Simulation summary

compound  symmetry  system  theory  remark  result
a-In-Zn-O (cation ratio In:Zn = 2:1)  -  O atom (bonded to 3 In and 1 Zn; 3.46 Å from the defect) at interstitial H (charge +1; as a hydroxyl; nearest metals Zn at 2.3 Å, In at 2.6 Å, In at 2.7 Å, In at 2.7 Å and In at 2.8 Å)  r2SCAN  such values missed their lab check; a learned potential made the glass; the structure isn't a minimum in HSE06; the sign means little, as η is near 1  electric quadrupole coupling constant C_Q of the O-17 nucleus -1.48 MHz; quadrupolar asymmetry 0.93
reaction Ni(tmeda)Cl2* → Ni(CH3N(CH2)CH2CH2N(CH3)CH3)Cl2* + H* on Al/Ni-terminated NiAl(110) precovered with 7.3 CH3 per nm²  -  1.64 nm² cell, tmeda: tetramethylethylenediamine  harmonic transition-state theory on optB88-vdW//rev-vdW-DF2  the same calculation in rev-vdW-DF2 missed its lab check on clean surfaces' barriers; any barrier to entering the layer is left out; may be too fast, as any rise to the separated fragments isn't counted; further bonds break past the saddle  log10(reaction probability per collision from the gas) at 300 °C, site blocking by the layer ignored -3.3
tetragonal rutile stannic oxide  -  Cu in an interstitial position (Cu_i), orientation-averaged, 1E20 defects/cm3, defect charge +2 e, 1 unpaired e⁻, free-carrier scattering not included  r²SCAN + T-matrix and Boltzmann transport  this method missed its lab check on dopants that give free carriers; the defect's scattering is probably a little low; leaves out scattering by the defect's spin or reorientation  200 K lattice thermal conductivity 41.8 W/(m·K); 400 K lattice thermal conductivity 23.2 W/(m·K); 600 K lattice thermal conductivity 16.3 W/(m·K)
AlH3(N(CH3)3) adsorbed on Al/Rh-terminated RhAl(110) precovered with 5.9 Cl per nm²  -  1.01 nm² surface supercell  RPBE//rev-vdW-DF2  the same calculation in rev-vdW-DF2 missed its lab check on clean surfaces; the layer rearranges into a higher form than its reference, and a lower one may exist; it may split as it lands  ΔE_ads relative to the clean surface (positive = weaker adsorption) 0.64 eV
RuAl (ruthenium aluminide)  Pm-3m  Zn randomly substituted for Ru, Ru-site fraction 24%, overall site fraction 11.8/100, no phonons, direction-averaged  LDA + Kubo-Greenwood on PBEsol geometries  -  ρ_0 96.7 uOhm cm; specific residual resistivity of the defects ρ_0/c 8.2 μΩ cm per % of sites
reaction step from Al(CH3)3* and WOF4* to Al(CH3)3F* and WOF3* on the W(110) facet  -  -  RPBE//rev-vdW-DF2  further bonds break past the saddle  activation barrier from reactants adsorbed at infinite separation 0.32 eV
Cl on O's site in amorphous In-Ga-Zn oxide (In:Ga:Zn = 1:3:2)  -  at an O site originally bonded to Ga at 1.85 Å, In at 2.09 Å, In at 2.09 Å  DD-PBE0  a learned potential made the glass; not checked against measurements; one site in one model  Fermi level, counted upwards from the conduction band minimum, at which the ion takes two electrons and parts into a neutral O vacancy and a distant ion (charge +1) -0.16 eV
wurtzite cadmium selenide  -  Re replacing Cd (ReCd)  r²SCAN+rVV10 with HSE06 band edges  -  zero-phonon energy for electron capture at a centre of charge +2 0.87 eV; Franck–Condon relaxation energy on electron trapping by the +2 charge state 0.18 eV; average vibrational quantum for electron capture by a centre of charge +2 19 meV; lower-bound estimate of the Huang–Rhys parameter S for electron trapping in charge state +2 9.5; classical energy barrier to non-radiative electron capture by the defect in charge state +2 0.66 eV; free-to-bound emission linewidth at 300 K (electron capture in charge state +2) 0.23 eV
gas-phase dissociative ionization e⁻ + ScCl2(OiPr) → ScCl(OiPr)⁺ + Cl + 2 e⁻  -  -  CCSD(T)//ωB97X-D3(BJ)  not checked against measurements  thermodynamic energy threshold E_thr at 0 K 11.56 eV
amorphous In2O3  -  O atom (of a hydroxyl; neighbours In at 2.14 Å (which has 5 O), In at 2.28 Å (5 O), In at 2.34 Å (6 O); H at 1.027 Å; 1.03 Å from the defect) at interstitial H (charge +1; as a hydroxyl; nearest metals In at 2.6 Å, In at 2.7 Å, In at 2.7 Å, In at 2.9 Å and In at 2.9 Å)  HSE06 ΔSCF on r²SCAN geometries  a learned potential made the glass; without the cell's charged background, about 0.2 eV higher per unit of positive charge  O 1s core-level binding energy shift relative to the O average in the defect-free film 1.20 eV
the first transition state in the aqueous cleavage of the Si-N bond of Si(NHSiH3)F2-NHSiH3 (a cluster model of silicon nitride) by F⁻ with NH4⁺  -  3 further explicit waters, etchant at 1 mol/L, its parts already together, associative path; at this point: Si-F forms  B3LYP-D4/C-PCM  -  d(Si–N) for the bond to the leaving group 1.694 Å; imaginary frequency magnitude 34 cm^-1; incipient Si–F bond length 2.716 Å; angle between the forming bond and the leaving-group bond 80 deg
amorphous indium gallium zinc oxide with an atomic ratio of In:Ga:Zn = 3:1:1  -  O atom (bonded to 1 In and 2 Ga; 3.56 Å from the defect) at interstitial H (charge -1; as H on metal; nearest metals Zn at 1.6 Å, Ga at 1.8 Å, In at 3.1 Å, In at 3.3 Å and In at 3.3 Å)  r2SCAN  not checked against measurements; a learned potential made the glass; usually not the lowest form at this charge; without the cell's charged background, about 0.2 eV higher per unit of positive charge; with the core hole its sign may differ  O 1s binding energy shift in the initial-state approximation, relative to the O mean in the pristine film -0.38 eV; initial-state O 1s core-level binding energy shift relative to the same atom in the defect-free structure -0.04 eV
baddeleyite-type hafnia  -  vacancy–Nb complex (VO–NbHf), charge 0, spin 1/2, on the O site with 4 Hf at a mean 2.20 Å, about C1 symmetry, nucleus: Hf with 7 O at 2.04 to 2.24 Å, 3.4 Å from the atom with the most spin  DD-PBE0 on HSE06 geometries  -  atomic spin population (Voronoi partitioning) 0.005 electrons
diamond cubic Si  Fd-3m  Au on Si's site next to interstitial Si, net spin 1 μB at charge 0 and 0 μB at charge -1, in a metastable form at charge 0  r2SCAN  it has rearranged away from the named sites; one charge is never the lowest (negative U); one vibration describes it poorly; such barriers missed their lab check, and real ones can be far lower  classical activation energy for electron capture at charge 0, from the CC diagram 0.00 eV
amorphous Ga-Zn oxide (Ga:Zn = 1:1)  -  Zn atom (bonded to 5 O; 3.07 Å from the defect) at interstitial H (charge -1; as H on metal; nearest metals Zn at 1.7 Å, Zn at 1.7 Å, Zn at 2.8 Å, Zn at 3.1 Å and Ga at 3.2 Å)  LAK on r²SCAN geometries  such values missed their lab check; a learned potential made the glass; usually not the lowest form at this charge; the sign means little, as η is near 1  ⁶⁷Zn quadrupole coupling constant (C_Q) -7.0 MHz
substitutional nitrogen impurity (N_O) in an amorphous oxide of Ga and Zn in the atomic ratio 2:1  -  -  DD-PBE0  a learned potential made the glass; not checked against measurements, and a related check on crystals missed  standard deviation σ of the site-resolved reaction energies for filling oxygen vacancies of charge 0 from ½N2 to give defects of charge -1 with the Fermi level at the bottom of the conduction band 0.55 eV; standard deviation σ of the site-resolved reaction energies for filling oxygen vacancies of charge +2 from ½N2 to give defects of charge -1 with the Fermi level at the bottom of the conduction band 0.82 eV